First-principles data

[strained cells' levels (r²SCAN, without spin-orbit coupling)] Zn2OS (space group I-42d, tetragonal): hole deformation potential = 1.6 eV
[strained cells' levels (r²SCAN, without spin-orbit coupling)] SrSc2S4 (space group Pnma, orthorhombic): hole deformation potential = 1.7 eV